Simulation summary

1. Ru(C$_{6}$H$_{6}$)(chd)/H$_{2}$O thermal ALD process for Ru on Ru(10$\bar{1}$1), doses: 10 Pa for 2 s then 100 Pa for 10 s, with 5 s purges, chd: 1,3-cyclohexadiene: a mean-field microkinetic model on optB88-vdW//rev-vdW-DF2 (worse than guessing on published processes) (remark: this model missed its lab check; the model has no sink for the precursor's carbon, so any that stays limits growth; no growth of Ru, with solid C favoured; that may be false, as this functional puts deposition too far uphill) net Ru growth per cycle (100 °C) 0.00 atoms/nm²